Calculated properties

Calculations on interstitial H at the 90° Shockley partial in silicon in Fd-3m (Burgers vector 1/6⟨112⟩, line along ⟨110⟩, glide plane (111), core structure: glide set, with the double-period reconstruction, one defect per 15.4 Å of line) with HSE06 on r2SCAN geometries (remark: the same calculation in r2SCAN missed its lab check) yield a segregation energy to the dislocation for charge state +1, sign chosen so that positive means attraction of 0.40 eV and a segregation energy to the dislocation for charge state -1, sign chosen so that positive means attraction of 0.56 eV.

With HSE06 on r2SCAN geometries, we obtain for an In atom (neighbours O at 2.10, 2.11, 2.19, 2.19 and 2.21 Å; nearest metal Ga at 2.88 Å; 2.4 Å from the defect) at an O vacancy holding one H (charge 0; as H on metal; the missing O was bonded to 3 In and 1 Ga; nearest metals Ga at 2.2 Å, In at 2.4 Å, In at 2.5 Å, In at 2.6 Å and Zn at 3.1 Å) in amorphous In-Ga-Zn oxide (In:Ga:Zn = 1:2:1) (remark: a learned potential made the glass; it may ionize in a larger cell; this form is never the stable one in HSE06) a s-projected atomic spin population (PAW sphere) of 0.008 electrons, a spin-up minus spin-down p occupancy of the atom's PAW sphere of 0.001 electrons and a d-orbital spin population in the atom's PAW sphere of 0.001 electrons.

With RPBE-D3//r2SCAN+rVV10, we obtain for hexafluorobutadiene adsorbed on α-cristobalite SiO2(101) with 2.4 OSiMe3 and 2.4 OH per nm² (coverage 0.61 per nm², intact) (remark: not checked against measurements; one of several forms of this termination; at best metastable, as a reacted form is lower in r2SCAN+rVV10) an adsorbate binding energy Eb (more negative = stronger binding) of -0.33 eV.

With scalar-relativistic r2SCAN, we obtain for the isolated neutral He–O diatomic system (lowest state found, V(r)/(Z_1Z_2e²/4πε_0r)) (remark: not checked against measurements) a screening function at r = 0.6 Å of 0.0455, a screening function at r = 0.7 Å of 0.0271, a screening function at r = 0.8 Å of 0.0179, a screening function at r = 0.9 Å of 0.0138, a screening function at r = 1 Å of 0.0124 and a screening function at r = 1.1 Å of 0.0125.

Calculations on the homogeneous gas reaction SiH2I2 + SiH3 → SiH2I + SiH3I (abstraction route) with ωB97M-V//ωB97X-D3(BJ) yield an Eckart tunnelling factor κ at 100 °C for the highest TS of 1, an Eckart tunnelling factor κ at 200 °C for the highest TS of 1, an Eckart tunnelling factor κ at 300 °C for the highest TS of 1 and an Eckart tunnelling factor κ at 400 °C for the highest TS of 1.

With transition-state theory on optB88-vdW//r2SCAN+rVV10, we obtain for the reaction C3H9Si* + H2 → C3H10Si + H* at a full inhibitor layer of (dimethylamino)trimethylsilane (bound by SiMe3(NMe2) + H* → SiC3H9* + C2H7N; 2.7 per nm²) on Mo native oxide, modeled as a-MoO3 with 4.1 OH/nm² (cell footprint 1.46 nm², gas pressure set to 10 Pa) (remark: r2SCAN+rVV10 missed its lab check on layers' densities and losses; one patch of a glass that a learned potential made; the loss may only thin the layer; with estimated vibrations) a base-10 logarithm of the per-site net rate in s⁻¹ at 150 °C, assuming no competing reactions of -26.2, a base-10 logarithm of the per-site net rate in s⁻¹ at 250 °C, assuming no competing reactions of -20.7, a base-10 logarithm of the per-site net rate in s⁻¹ at 350 °C, assuming no competing reactions of -16.9 and a base-10 logarithm of the per-site net rate in s⁻¹ at 450 °C, assuming no competing reactions of -14.2.

Calculations on the band of the rock of CH2 bonded to C and S (mixed with the rock of CH3 bonded to C; one mode per cell) at the reacting site after the step OH* + EtSH → SEt* + H2O on hydroxylated monoclinic HfO2(-111), with 2.3 terminal OH and 2.3 bridging OH per nm² (1.3 nm² cell) with GGA-PBEsol (remark: such values missed their lab check in r2SCAN+rVV10; the product may have lower forms) yield a wave number (harmonic) of 733 1/cm.

With r2SCAN+rVV10, we obtain for a 5-layer stack of WSe2 in AbA BcB CaC AbA CaC stacking (sites lettered from the bottom, anions in capitals) a lattice const. (fixed to the 1L value) of 3.303 Å, a potential step ΔV (upper minus lower vacuum) of -97.9 mV and an OOP 2D polarization (positive when pointing up) of -0.867 pC/m.